Computed values

[PW6B95-D3(BJ)//ωB97X-D3(BJ)] Cu(iPr-amd)(g) + TiCl₄(g) → CuCl(g) + Ti(iPr-amd)Cl₃(g), iPr-amd: N,N'-diisopropylacetamidinate (remark: not checked against measurements): enthalpy of reaction at 298 K = -77.2 kJ/mol
[DD-PBE0 on r2SCAN geometries] an extra Y atom in hydrogenated amorphous silicon, with 10% H, charge +3, Fermi level at mid-gap, mean over cells' lowest sites (remark: not checked against measurements; a learned potential made the glass; the glass settled further in some cells): solution energy relative to a free Y atom = -4.21 eV
[DD-r2SCAN] ordered Hf₀.₅Zr₀.₅O₂ in Pc, No. 7, Y at the Zr position (Y(Zr)), net magnetization 2 μB (q = +1), 1 μB (q = 0) (remark: the same atoms are lower as another defect; from an extrapolated curve; such values missed their lab check): Franck–Condon shift d_FC in charge state +1, from the geometry of charge state 0 = 1.11 eV, Huang–Rhys factor in charge state +1, starting from the geometry of charge state 0 = 31
[rev-vdW-DF2] β-Si₃N₄(0001) with NH₂ and NH coverages of 6.0 and 6.0 nm⁻², band of the antisymmetric N-C stretch of CH3 bonded to N (2 modes per cell) at the reacting site after the step N-H* + SiMe2(NMe2)2 → N-SiMe(NMe2)2* + CH4, A_cell = 1.5 nm² (remark: not checked against measurements; the product may have lower forms): out-of-plane IR intensity per cell = 33 km/mol
[HSE06 on r2SCAN+rVV10 geometries] 2H-MoTe2 (P63/mmc) with Os on 4.17% of the Mo sites (5.4×10²⁰ cm⁻³), bulk layered crystal, periodic array of neutral dopants, at the undoped r2SCAN+rVV10 lattice, site symmetry mm2, no spin-orbit coupling (remark: not checked against measurements): calculated average in-gap impurity band energy relative to the VBM = 0.30 eV, calculated lower edge of the impurity band (IB) in the bandgap relative to E_V = 0.20 eV, calculated in-gap impurity band maximum above the valence band edge = 0.38 eV, degree of filling of the impurity band in the forbidden gap = 100 %, Os contribution to the impurity band in the band gap = 12 %, proportion of the impurity-induced gap states on the osmium atom's nearest neighbours = 8 %
[r2SCAN + harmonic transition-state theory] oxygen vacancy (V_O) in the vicinity of the β-Ga₂O₃(2̄01)/amorphous SiO₂ interface, 0.4 Å into the amorphous SiO2 from interface 1, total charge +2, reaction: H in the O vacancy + H on a nearby anion → the vacancy + H2 (remark: one path at one site in one model; an end point may not be fully relaxed; more than one step, with one saddle converged; the products have a lower arrangement; only H's modes are counted; no tunnelling; not checked against measurements): k_r,H/k_r,D at 125 °C = 1.6, k_r,H/k_r,D at 400 °C = 1.8
[r2SCAN meta-GGA] Ga₂O₃ in the amorphous phase, Ga atom (bonded to 4 O at 1.80 to 1.89 Å) (the higher in coupling of 2 such), defect-free quenched configuration #7 (remark: such values missed their lab check; a learned potential made the glass; the sign means little, as η is near 1): C_Q(⁷¹Ga) = 19.2 MHz, quadrupolar asymmetry parameter η_Q = 0.95
[DFT-LDA] rutile TiO₂ supercell (16 formula units) containing 1 interstitial Li plus 1 Ga substituting for Ti, energetically most favorable arrangement found, stress-free monoclinic cell (Cm), referred to ideal rutile axes with a ≤ b (remark: not checked against measurements; the rutile cell can't hold a distortion that may lower it; undoped rutile TiO2 comes out much too soft; includes local shifts around the defects): polar displacement parallel to a averaged over titanium sites = 0.007 Å, b component of the average Ti polar displacement = 0.004 Å, mean polar off-centring of titanium along the c axis = 0.000 Å, P_ion (formal charges) = 1.5 μC/cm²
[r2SCAN meta-GGA] Cu on In's site with added H near the interface of amorphous HfO2 on amorphous In2O3, 3.2 Å into the amorphous In2O3 from interface 1 (remark: one site in one model; includes a wider rearrangement of the stack; its depth differs with its charge; not checked against measurements): passivation reaction energy referenced to H₂ molecules, with the Fermi level at mid-gap of amorphous In₂O₃ (negative = exothermic) = -2.19 eV
[binary-encounter-Bethe (BEB) theory on G0W0 levels//ωB97X-D3(BJ)] gaseous S2, name: disulfur (remark: not checked against measurements): peak position of the electron-impact ionization cross section = 61 eV
[r2SCAN meta-GGA] monoclinic HfO₂, H–Ti defect pair (Hᵢ–Ti(Hf)), total magnetic moment 1 μB for q = 0 and 0 μB for q = -1, metastable configuration at q = 0 (remark: one charge is never the lowest (negative U); one vibration describes it poorly; from an extrapolated curve; such values missed their lab check): Huang–Rhys factor in charge state -1, starting from the geometry of charge state 0 = 42
[r2SCAN molecular dynamics] H/Mo(110) at a coverage of 28.6 atoms/nm², recoil ejection of MoH2 from the surface, outward normal kick, whole MoH₂ moiety, anchored by 6 Mo-Mo and 5 Mo-H back-bonds, Mo 1.59 Å below the highest atom, 0.84 nm² cell, 0 K (remark: not checked against measurements): outward translational energy of desorbed MoH₄ (estimated, 6.639 eV recoil) = 0.43 eV, outward translational energy of desorbed MoH₄ (estimated, 6.929 eV recoil) = 0.78 eV, outward translational energy of desorbed MoH₄ (estimated, 10.4 eV recoil) = 4.28 eV
[LC-ωPBE-D3(BJ)/SMD//B3LYP-D4] the aqueous cleavage of the Ta-O bond of TaO(OH)2-OTaO(OH)2 (a cluster model of Ta2O5) by H2O2 (keeping its O-O bond), 3 further explicit waters, etchant at 1 mol/L, a path on which the metal first binds the new group (remark: this method missed its lab check; includes the metal's uptake of water; the metal may hold too few waters; forms with a further bridge, which can be much lower, were left out): Gibbs energy change at 25 °C from the separated reactants to the first intermediate (bond uncleaved, metal bearing a new group other than water) = -90.0 kJ/mol, ΔG(separated reactants → Int2) at 25 °C, with the bond still intact and a new ligand other than water on the metal = -92.2 kJ/mol, relative free energy of TS3 (2 H transfers, 25 °C, isolated reactants = 0) = -51.2 kJ/mol
[r2SCAN meta-GGA] corundum (Al₂O₃), Si–C defect pair (Si(Al)–C(Al)), defect charge of 0: average Bader charge of 3 O atoms 1.9 Å from the defect center (lower-valued of 2 types at that distance) = -1.64 e, q_Bader(O) at 1.9 Å from the defect centre (mean of 3 atoms, higher-valued of 2 distinct sets there) = -1.40 e, net atomic charge from Bader analysis for one Al atom 2.6 Å from the center of the defect = 2.51 e, avg. Bader charge (3 O sites, 3.5 Å from defect center) = -1.66 e, net atomic charge from Bader analysis for one Al atom 3.9 Å from the center of the defect = 2.50 e, avg. Bader charge (3 O sites, 3.9 Å from defect center) = -1.67 e
[HSE06 (relaxed in HSE06)] O interstitial in amorphous Ga-Zn-O (Ga:Zn = 2:1) (remark: a learned potential made the glass; not checked against measurements, and a related check on crystals missed): site-to-site standard deviation of the effective correlation energy U = 0.44 eV
[HSE06 hybrid DFT] c-Si, Se–Al defect pair (Se(Si)–Al(Si)), net magnetization 0 μB (q = +1), 1 μB (q = 0) (remark: such energies were too low in their lab check): vertical emission energy for radiative electron capture at charge state +1 = 0.17 eV, vertical defect-to-conduction-band transition energy, initial charge 0 = 0.26 eV, vertical luminescence energy for valence-band hole capture, initial defect charge 0 = 0.88 eV, vertical excitation energy from the VBM to the defect level, initial charge state +1 = 0.97 eV
[LDA on r2SCAN+rVV10 geometries] T-phase (P42/nmc) ZrO₂ (101) film with 5 layers of metal ions and vacuum on both sides, indexed with a = 3.6 Å, b = 3.6 Å, c = 5.2 Å, coverage of 3 NH₃ per 45 Å² on each surface (remark: not checked against measurements): surface energy γ (mean of both faces, relative to the crystal and free NH3 at 0 K) = 0.12 J m-2, energy above the monoclinic bulk (space group P21/c), with NH₃ referenced to the free molecule at 0 K = 88.5 meV per cation
[r2SCAN on HSE06 geometries] bixbyite In₂O₃, vanadium at the In position, charge +1, spin 1/2, on the In site with 6 O at a mean 2.19 Å, about C2 symmetry, nucleus: In with 6 O at 2.13 to 2.26 Å, 3.35 Å from the atom with the most spin, mean of 2 alike (remark: the sign means little, as η is near 1): quadrupolar coupling constant C_Q of ¹¹⁵In = 90.5 MHz
[HSE06 (partly with r2SCAN force constants) + T-matrix and Boltzmann transport] wurtzite GaN, W at the Ga position (W(Ga)), q = +1, 2 unpaired e⁻, directional avg., excl. free-carrier scattering (remark: the same calculation in r2SCAN missed its lab check on dopants that give free carriers; the defect's scattering is probably a little low; leaves out scattering by the defect's spin or reorientation; from a small supercell, whose images affect the defect strongly): defect concentration giving Δκ_L/κ_L,0 = −10% at room temperature = 3e+18 cm⁻³, defect concentration giving Δκ_L/κ_L,0 = −50% at room temperature = 5.8e+19 cm⁻³
[GGA-PBEsol] Ni in Fm-3m, Co migration by the vacancy mechanism, path: the lowest for long-range travel, on Ni's site, paired with a vacancy of Ni (remark: a rival form or path lies close; the same calculation in RPBE missed its lab check): minimum eigenvalue of ΔP_ij = P_ij(saddle) − ⟨P_ij(ground state)⟩, averaged over orientations, P being the elastic dipole tensor (positive for expansion) = -0.5 eV, intermediate principal value of the saddle-point elastic dipole tensor relative to the orientation-averaged ground state (positive = expansive) = -0.3 eV, maximum eigenvalue of the elastic dipole difference P_saddle − ⟨P_gs⟩, with ⟨ ⟩ the average over orientations (positive = expansive) = 8.2 eV
[GGA-PBEsol] α-cristobalite SiO2(101) with 4.9 single silanols per nm², band of the rock of CH3 bonded to Si (2 modes per cell) at the reacting site after the step O-H* + SiMe2(NMe2)2 → O-SiMe(NMe2)2* + CH4, 1.6 nm² cell (remark: not checked against measurements; the product may have lower forms; rough, from few k-points): sum of the two in-plane components of the infrared intensity per cell = 190 km/mol
[harmonic transition-state theory on optB88-vdW//rev-vdW-DF2] adsorbed MoCl₄ reacting with adsorbed H to give adsorbed MoCl₃ plus adsorbed HCl on the Si-terminated (110) surface of Mo₃Si precovered with 14.8 H per nm², lateral cell area: 1.35 nm² (remark: the same calculation in rev-vdW-DF2 missed its lab check on clean surfaces' barriers; an adsorbed state may be short-lived; the layer rearranges into a higher form than its reference, and a lower one may exist; the barrier may be too low, as DFT didn't follow the whole path; only an estimate, as no saddle converged; may be too fast, as any rise to the separated fragments isn't counted): log10 of the forward rate constant in s⁻¹ at 200 °C, per site at unit coverages = -15.0, log10 of the forward rate constant in s⁻¹ at 300 °C, per site at unit coverages = -10.0, log10 of the forward rate constant in s⁻¹ at 400 °C, per site at unit coverages = -6.5
[RPBE] O diffusion along the Σ13 (320)[001] symmetric tilt grain boundary in fcc Cu (remark: the same calculation in r2SCAN missed its lab check): activation energy for diffusion along [001] (including any defect formation energy) = 0.41 eV, activation energy for diffusion along [23̄0] (including any defect formation energy) = 1.21 eV, activation energy in the easiest direction minus the bulk value = -0.06 eV, Q_gb − Q_v + E_seg (minimum over directions, E_seg < 0 for segregation) = -1.01 eV
[HSE06 hybrid DFT] interstitial H near the Al₂O₃–GaAs(001) interface (As-terminated GaAs), 1.0 Å into GaAs, measured from its bottom As-terminated (001) boundary with Al₂O₃ (interface 2), bonds to As: 1 at q = +1, 1 at q = -1 (remark: one site in one model): net spin polarization N↑ − N↓ in charge state +1 = 0.00 μB, shortest bond distance from the H atom, to a neighbouring As, charge state +1 = 1.533 Å, IAO-based partial atomic charge on H at total charge +1 = -0.03 e